DFT results

Formula; Space group; Case; Method; Remark; Result
ferroelectric orthorhombic HfO₂; -; F-for-O substitution neighboring a N-for-O substitution, charge +1, spin 1/2, on the O site with 3 Hf at a mean 2.10 Å and the O site with 3 Hf at a mean 2.10 Å, about C1 symmetry, nucleus: O with 4 Hf at 2.12 to 2.24 Å, 2.79 Å from the atom with the most spin; hybrid DFT (HSE06); the electron may be partly the host's own; "¹⁷O Fermi contact term -9.64 MHz; A_dip(¹⁷O) (A∥ = A_iso + 2A_dip) -4.02 MHz; e²qQ/h for ¹⁷O -1.54 MHz; η 0.36; spin density integrated over the atom's Voronoi cell 0.024 electrons; PAW-sphere s spin population of the atom 0.001 electrons"
hexagonal La₂O₃; P3̄m1; Ge-for-La substitution neighboring a Ge-for-La substitution, charge +1, spin 1/2, about C1 symmetry, nucleus: O with 5 La at 2.42 to 2.82 Å, 3.31 Å from the atom with the most spin, mean of 2 alike; r2SCAN on HSE06 geometries; "this charge is never the stable one; in a test radical the isotropic part was over 25% off the all-electron value"; "¹⁷O Fermi contact term -11.7 MHz; A_dip(¹⁷O) (A∥ = A_iso + 2A_dip) -4.20 MHz"
cubic Y₂O₃; -; Zr-for-Y substitution neighboring the Y vacancy, charge -1, spin 1/2, on the Y site with 6 O at a mean 2.28 Å and the Y site with 6 O at a mean 2.28 Å, about C1 symmetry, nucleus: O with 4 Y at 2.26 to 2.32 Å, 2.79 Å from the atom with the most spin; r2SCAN on HSE06 geometries; "this charge is never the stable one; in a test radical the isotropic part was over 25% off the all-electron value"; "¹⁷O Fermi contact term -9.62 MHz; A_dip(¹⁷O) (A∥ = A_iso + 2A_dip) -9.98 MHz"
β-Ga₂O₃; C2/m; Ir-for-Ga substitution, charge +2, spin 1, on the Ga site with 6 O at a mean 2.00 Å, about Cs symmetry, nucleus: O with 1 Ir at 1.91 Å and 2 Ga at 1.92 Å, 1.91 Å from the atom with the most spin; DD-PBE0 on HSE06 geometries; -; "¹⁷O Fermi contact term -9.97 MHz; A_dip(¹⁷O) (A∥ = A_iso + 2A_dip) -11.8 MHz; e²qQ/h for ¹⁷O 5.27 MHz; spin density integrated over the atom's Voronoi cell 0.197 electrons"
ordered Hf₀.₅Zr₀.₅O₂; Pc; Ga-for-Hf substitution neighboring an Y-for-Zr substitution, polar orthorhombic phase, Hf and Zr in alternate (001) planes, charge -1, spin 1/2, about C1 symmetry, nucleus: O with 2 Hf at 2.03 to 2.23 Å and 1 Zr at 2.18 Å, 2.51 Å from the atom with the most spin; hybrid DFT (HSE06); this charge is never the stable one; "¹⁷O Fermi contact term -21.4 MHz; A_dip(¹⁷O) (A∥ = A_iso + 2A_dip) -18.9 MHz; spin density integrated over the atom's Voronoi cell 0.109 electrons; PAW-sphere s spin population of the atom 0.003 electrons; p contribution to the site's PAW-sphere spin magnetisation 0.098 electrons"
alpha-Al₂O₃; -; Pt-for-Al substitution, charge -1, spin 1, about C3 symmetry, nucleus: O with 4 Al at 1.85 to 1.99 Å, 4.8 Å from the atom with the most spin, mean of 3 alike; PBEsol on HSE06 geometries; -; "¹⁷O Fermi contact term -2.02 MHz; A_dip(¹⁷O) (A∥ = A_iso + 2A_dip) -0.58 MHz; e²qQ/h for ¹⁷O 2.64 MHz; spin density integrated over the atom's Voronoi cell 0.007 electrons"
monoclinic ZrO₂; P2₁/c; Bi-for-Zr substitution, charge 0, spin 1/2, about C1 symmetry, nucleus: O with 3 Zr at 2.16 to 2.27 Å and 1 Bi at 2.28 Å, 2.28 Å from the atom with the most spin; hybrid DFT (HSE06); this charge is never the stable one; "¹⁷O Fermi contact term -26.8 MHz; A_dip(¹⁷O) (A∥ = A_iso + 2A_dip) -16.2 MHz; e²qQ/h for ¹⁷O -2.09 MHz; η 0.24; spin density integrated over the atom's Voronoi cell 0.099 electrons; PAW-sphere s spin population of the atom 0.004 electrons"
α-quartz SiO₂; -; Ge-for-Si substitution neighboring interstitial Li, charge 0, spin 1/2, about C1 symmetry, nucleus: O with 1 Si at 1.61 Å, 1 Li at 1.83 Å and 1 Ge at 2.01 Å, 2.01 Å from the atom with the most spin; DD-PBE0 on HSE06 geometries; this charge is never the stable one; "¹⁷O Fermi contact term -165 MHz; A_dip(¹⁷O) (A∥ = A_iso + 2A_dip) -32.1 MHz; e²qQ/h for ¹⁷O -3.56 MHz; spin density integrated over the atom's Voronoi cell 0.194 electrons"
alpha-quartz GeO2; P3121; Hf on Ge's site next to interstitial H, charge 0, spin 1/2, about C1 symmetry, nucleus: O with 2 Ge at 1.73 to 1.80 Å, 1.8 Å from the atom with the most spin; r2SCAN on HSE06 geometries; "this charge is never the stable one; in a test radical the isotropic part was over 25% off the all-electron value"; "¹⁷O Fermi contact term -102 MHz; A_dip(¹⁷O) (A∥ = A_iso + 2A_dip) -24.8 MHz"
bixbyite In₂O₃; Ia3̄; Ir-for-In substitution, charge +1, spin 1/2, on the In site with 6 O at a mean 2.18 Å, about Ci symmetry, nucleus: O with 4 In at 2.11 to 2.24 Å, 4.07 Å from the atom with the most spin, mean of 2 alike; hybrid DFT (HSE06); -; "¹⁷O Fermi contact term -4.51 MHz; A_dip(¹⁷O) (A∥ = A_iso + 2A_dip) -1.85 MHz; e²qQ/h for ¹⁷O -1.62 MHz; η 0.80; spin density integrated over the atom's Voronoi cell 0.010 electrons; PAW-sphere s spin population of the atom 0.001 electrons"
MgO; Fm3̄m; Li-for-Mg substitution, charge +1, spin 1, about Cs symmetry, nucleus: O with 5 Mg at 2.12 to 2.23 Å and 1 Li at 2.31 Å, with the most spin, mean of 2 alike; PBEsol on HSE06 geometries; HSE06, which gave the structure, may spread the hole too far; "¹⁷O Fermi contact term -7.26 MHz; A_dip(¹⁷O) (A∥ = A_iso + 2A_dip) -21.1 MHz; e²qQ/h for ¹⁷O -4.99 MHz; spin density integrated over the atom's Voronoi cell 0.356 electrons"
hafnon (HfSiO₄); -; Ge-for-Hf substitution, charge +1, spin 1/2, about C1 symmetry, nucleus: O with 1 Si at 1.61 Å and 2 Hf at 2.11 to 2.24 Å, 2.61 Å from the atom with the most spin; PBEsol on HSE06 geometries; -; "¹⁷O Fermi contact term -1.68 MHz; A_dip(¹⁷O) (A∥ = A_iso + 2A_dip) -11.2 MHz; e²qQ/h for ¹⁷O -1.66 MHz; spin density integrated over the atom's Voronoi cell 0.069 electrons"